DFT results

rev-vdW-DF2 gives O atom adsorbed on Mo(321) at an O precoverage of 13.2 nm⁻² (1.67 nm² cell) (remark: the layer rearranges into a lower form than its reference) a net Bader charge on the adsorbate of -0.99 e, a work function change on adsorption of 0.08 eV and a highest harmonic wavenumber of the adsorbate of 568 cm-1.

rev-vdW-DF2 predicts that the CCH2CHCC adsorbate on Ir(100) has a net Bader charge on the adsorbate of -0.64 e, a work function change on adsorption (one adsorbate per 1.19 nm²) of -0.68 eV and a highest harmonic wavenumber of the adsorbate of 3034 cm-1.